Q: What does hybrid DFT (HSE06) give for a (101̄0)-oriented surface of rhombohedral Mo₃Si₂V₃ (R32) (5.8 Å slab) (remark: doubtful: it includes the strain energy of another functional's geometry)?
A: The specific surface energy is 3.08 J m-2.

Task: estimate the PET-OMAD-S (machine-learned potential) result for a (101̄0)-oriented surface of hexagonal Ag₃Ba₂In₆ (P6̄2m) (14.9 Å slab).
Answer: specific surface energy 0.63 J m-2

Task: estimate the DFT (LDA) result for the (101) surface of TaW6 (I4/mmm) (9.4 Å film) (remark: doubtful: it includes the strain energy of another functional's geometry).
Answer: specific surface energy 4.54 J m-2

Q: What does DFT (PBEsol) give for a (101̄0)-oriented surface of hexagonal AsHf₆Sb₂ (P6̄2m) (12.9 Å slab)?
A: The specific surface energy is 1.48 J m-2.

Q: What does DFT (PBEsol) give for the (100) surface of Pb4CdS3Se2 (I4mm) (8.4 Å film)?
A: The specific surface energy is 0.31 J m-2.

Q: What does hybrid DFT (HSE06) give for a (1 1 0)-oriented surface of tetragonal MgRh₂Ta (P4/mmm) (4.3 Å slab) (remark: doubtful: it includes the strain energy of another functional's geometry)?
A: The specific surface energy is 1.86 J m-2.

Task: estimate the DFT (r2SCAN) result for a (1 1 0)-oriented surface of tetragonal Co₂CuTi₃ (P4/mmm) (8.3 Å slab) (remark: doubtful: it includes the strain energy of another functional's geometry).
Answer: specific surface energy 2.03 J m-2

Q: What does OFR2 give for a (1 1 0)-oriented surface of tetragonal Al₂CaZn₂ (P4/nmm) (6.2 Å slab) (remark: doubtful: it includes the strain energy of another functional's geometry)?
A: The specific surface energy is 1.11 J m-2.

Task: estimate the PBEsol+D3 result for the (100) surface of Cd2HgSSe2 (I-4m2) (4.3 Å film).
Answer: specific surface energy 0.45 J m-2

Q: What does DFT (PBEsol) give for a (0 0 1)-oriented surface of monoclinic CuWO₄ (copper tungstate) (P2₁/c) (5.3 Å slab) (remark: not the ground state)?
A: The specific surface energy is 0.41 J m-2.

Task: estimate the DFT (r2SCAN) result for a (0 0 1)-oriented surface of tetragonal BaBi₂In₄ (P4₂/mnm) (8.0 Å slab).
Answer: specific surface energy 0.25 J m-2

Q: What does PET-MAD-S 1.6 (machine-learned potential) give for a (0 1 0)-oriented surface of monoclinic LiSSb (P2₁/m) (6.5 Å slab) (remark: doubtful: the cells may differ in a second way, such as a distortion that only some of them made, so their differences needn't come from the stated change)?
A: The specific surface energy is 0.50 J m-2.

Task: estimate the PET-OMAD-S (machine-learned potential) result for a (101̄1)-oriented surface of rhombohedral Pt₄Rh (R3̄m) (7.1 Å slab).
Answer: specific surface energy 2.03 J m-2

Task: estimate the DFT (LDA) result for a (1 0 0)-oriented surface of monoclinic SeSnTe (C2/m) (11.6 Å slab) (remark: doubtful: it includes the strain energy of another functional's geometry).
Answer: specific surface energy 0.18 J m-2

Task: estimate the HISS+SOC result for a (0 0 1)-oriented surface of monoclinic AsGaMg (C2) (22.5 Å slab) (remark: doubtful: it includes the strain energy of another functional's geometry).
Answer: specific surface energy 0.33 J m-2

Q: What does DFT (PBEsol) give for the (001) surface of Au5Ag2In3 (C2/c) (10.3 Å film)?
A: The specific surface energy is 0.88 J m-2.

Task: estimate the DFT (PBEsol) result for a (0 1 0)-oriented surface of monoclinic As₂Ga₃InP₂ (Cm) (8.0 Å slab).
Answer: specific surface energy 0.70 J m-2

Task: estimate the DFT (PBEsol) result for a (112̄0)-oriented surface of trigonal Cl₆InMgV (P312) (6.3 Å slab).
Answer: specific surface energy 0.19 J m-2

Task: estimate the MS-PBEl result for a (101̄1)-oriented surface of rhombohedral Ag₃Pt₂ (R3̄m) (9.6 Å slab) (remark: doubtful: it includes the strain energy of another functional's geometry).
Answer: specific surface energy 1.35 J m-2

Task: estimate the DFT (r2SCAN) result for a (112̄0)-oriented surface of hexagonal GdPPt (P6̄m2) (8.2 Å slab) (remark: doubtful: it includes the strain energy of another functional's geometry).
Answer: specific surface energy 1.48 J m-2

Q: What does hybrid DFT (HSE06) give for a (112̄0)-oriented surface of trigonal Al₂C₂MnMo₃ (P3m1) (4.4 Å slab) (remark: doubtful: it includes the strain energy of another functional's geometry)?
A: The specific surface energy is 2.41 J m-2.

Q: What does SCAN give for a (1 0 0)-oriented surface of tetragonal ordered PbSe₀.₅Te₀.₅ (I4₁/amd) (15.7 Å slab) (remark: doubtful: it includes the strain energy of another functional's geometry)?
A: The specific surface energy is 0.17 J m-2.

Task: estimate the hybrid DFT (HSE06) result for a (101̄0)-oriented surface of hexagonal Al₃Ca₃Ge₂Pd (P6̄2m) (6.0 Å slab) (remark: doubtful: it includes the strain energy of another functional's geometry).
Answer: specific surface energy 1.18 J m-2

Task: estimate the DFT (PBEsol) result for a (112̄0)-oriented surface of rhombohedral Hf₂S₃ (R3̄) (9.1 Å slab).
Answer: specific surface energy 0.91 J m-2

Task: estimate the r²SCAN+rVV10 result for a (1 0 0)-oriented surface of tetragonal CdO₆SnW (P4₂nm) (7.3 Å slab).
Answer: specific surface energy 1.21 J m-2

Task: estimate the HSE12 result for a (101̄0)-oriented surface of hexagonal IrSb₂Sc₆ (P6̄2m) (19.8 Å slab) (remark: doubtful: it includes the strain energy of another functional's geometry).
Answer: specific surface energy 0.93 J m-2

Q: What does DFT (PBEsol) give for a (1 0 0)-oriented surface of tetragonal AlBCu₂S₄ (I4̄) (5.1 Å slab) (remark: doubtful: the cells may differ in a second way, such as a distortion that only some of them made, so their differences needn't come from the stated change)?
A: The specific surface energy is 0.86 J m-2.

Q: What does DFT (LDA) give for a (1 0 1)-oriented surface of tetragonal In₄Sc₄Y₅ (I4/m) (8.8 Å slab) (remark: doubtful: it includes the strain energy of another functional's geometry)?
A: The specific surface energy is 1.31 J m-2.

Q: What does DFT (r2SCAN) give for a (1 1 0)-oriented surface of tetragonal TaZn₄Zr₅ (P4/mmm) (7.1 Å slab)?
A: The specific surface energy is 1.83 J m-2.

Q: What does vdW-DF3-opt1 give for a (1 0 0)-oriented surface of tetragonal As₂BaSc₂ (I4/mmm) (4.4 Å slab) (remark: doubtful: it includes the strain energy of another functional's geometry)?
A: The specific surface energy is 0.93 J m-2.

Task: estimate the SevenNet-0 (machine-learned potential) result for the (11-20) surface of Mg3N2 (R-3c) (5.4 Å film).
Answer: specific surface energy 1.30 J m-2

Q: What does r²SCAN+rVV10 give for a (1 0 0)-oriented surface of tetragonal CoCuTi₆ (I4/mmm) (4.2 Å slab)?
A: The specific surface energy is 2.01 J m-2.